Compound; Symmetry; Method; Result; experimental value
Cs2Rb2TiO4; P-1, triclinic; DFT-r2SCAN; "theoretical density 4.21 g/cm³; energy relative to competing phases 9 meV/atom; cohesive energy per atom 4.31 eV atom⁻¹"; -
CaSnBi2; I-42d; r²SCAN+rVV10; "theoretical density 6.21 g/cm³; energy relative to competing phases 255 meV/atom; cohesive energy per atom 2.90 eV atom⁻¹; electronic density of states at the Fermi level N(EF) 0.00 per eV per atom"; -
Nb3MoC4; Cmmm, orthorhombic; DFT-r2SCAN; "theoretical density 7.96 g/cm³; energy relative to competing phases 80 meV/atom; cohesive energy per atom 7.37 eV atom⁻¹; electronic density of states at the Fermi level N(EF) 0.35 per eV per atom"; -
Mg4HfS6; C2/m, monoclinic; DFT-r2SCAN; "theoretical density 3.69 g/cm³; energy relative to competing phases 32 meV/atom; cohesive energy per atom 4.49 eV atom⁻¹"; -
LuYO3; P63/mmc, hexagonal; DFT-r2SCAN; "theoretical density 7.08 g/cm³; energy relative to competing phases 75 meV/atom; cohesive energy per atom 7.18 eV atom⁻¹"; -
Li2Ca6Sc4O11; R-3m; DFT-PBEsol; "theoretical density 3.43 g/cm³; energy relative to competing phases 90 meV/atom; electronic density of states at the Fermi level N(EF) 0.34 per eV per atom"; -
Zr4N3; P4/mmm, tetragonal; DFT-r2SCAN; "theoretical density 6.98 g/cm³; energy relative to competing phases 49 meV/atom; cohesive energy per atom 6.96 eV atom⁻¹; electronic density of states at the Fermi level N(EF) 0.65 per eV per atom"; -
Si4C4O; P-3m1, trigonal; DFT-r2SCAN; "theoretical density 3.20 g/cm³; energy relative to competing phases 121 meV/atom; cohesive energy per atom 6.39 eV atom⁻¹"; -
BaGa2H; P3m1, trigonal; DFT-r2SCAN; "theoretical density 5.35 g/cm³; energy relative to competing phases 77 meV/atom; cohesive energy per atom 3.00 eV atom⁻¹; electronic density of states at the Fermi level N(EF) 0.08 per eV per atom"; -
La2RuIrO7; Imma, orthorhombic; SCAN; theoretical density 7.91 g/cm³; -
Co3Ge7; Im-3m; DFT-r2SCAN; "theoretical density 7.90 g/cm³; energy relative to competing phases 102 meV/atom; cohesive energy per atom 4.09 eV atom⁻¹; electronic density of states at the Fermi level N(EF) 0.17 per eV per atom"; -
AlGe3O8; Cmmm; r²SCAN+rVV10; "theoretical density 5.58 g/cm³; energy relative to competing phases 78 meV/atom; cohesive energy per atom 5.26 eV atom⁻¹; electronic density of states at the Fermi level N(EF) 0.31 per eV per atom"; -
carbon; Fd-3m, cubic; DFT-r2SCAN; "theoretical density 3.54 g/cm³; cohesive energy per atom 7.50 eV atom⁻¹"; density 3.51 g/cm³ (diamond, type IIa), cohesive energy 7.4 eV per atom (diamond)
CaCuP; P63/mmc; r²SCAN+rVV10; "theoretical density 4.11 g/cm³; energy relative to competing phases -125 meV/atom; cohesive energy per atom 4.30 eV atom⁻¹; electronic density of states at the Fermi level N(EF) 0.04 per eV per atom"; -
B4O3N2; C2/c, monoclinic; r²SCAN+rVV10; "theoretical density 2.41 g/cm³; energy relative to competing phases 43 meV/atom; cohesive energy per atom 6.83 eV atom⁻¹"; -
Al5Nb3O12; P63/mmc, hexagonal; r²SCAN+rVV10; "theoretical density 5.12 g/cm³; energy relative to competing phases 18 meV/atom; cohesive energy per atom 6.73 eV atom⁻¹"; -
Li8ZrW6N12; C2/m, monoclinic; DFT-r2SCAN; "theoretical density 9.44 g/cm³; energy relative to competing phases 34 meV/atom; cohesive energy per atom 5.50 eV atom⁻¹; electronic density of states at the Fermi level N(EF) 0.02 per eV per atom"; -
aluminum titanate; C2/m, monoclinic; DFT-r2SCAN; "theoretical density 3.68 g/cm³; cohesive energy per atom 6.40 eV atom⁻¹"; Al2TiO5 (orthorhombic, Cmcm): density 3.67 g/cm³ (298 K)
Ba3CeTe7; Imm2, orthorhombic; r²SCAN+rVV10; "theoretical density 5.77 g/cm³; energy relative to competing phases 61 meV/atom; cohesive energy per atom 4.12 eV atom⁻¹"; -
SOF2; Pmn21; r²SCAN+rVV10; "theoretical density 2.21 g/cm³; energy relative to competing phases 19 meV/atom; cohesive energy per atom 3.56 eV atom⁻¹"; -
NaScTi15O32; Pm, monoclinic; B3LYP; "theoretical density 3.68 g/cm³; energy relative to competing phases 9 meV/atom"; -
Ba2CuTe4; P-4m2, tetragonal; DFT-r2SCAN; "theoretical density 6.10 g/cm³; energy relative to competing phases 24 meV/atom; cohesive energy per atom 3.65 eV atom⁻¹; electronic density of states at the Fermi level N(EF) 0.42 per eV per atom"; -
Mg3W2Mo3N10; R3m, rhombohedral; DFT-r2SCAN; "theoretical density 8.35 g/cm³; energy relative to competing phases 23 meV/atom; cohesive energy per atom 5.62 eV atom⁻¹"; -
Sc12Ti5N18; P-1, triclinic; DFT-r2SCAN; "theoretical density 4.44 g/cm³; energy relative to competing phases 17 meV/atom; cohesive energy per atom 6.56 eV atom⁻¹; electronic density of states at the Fermi level N(EF) 0.14 per eV per atom"; -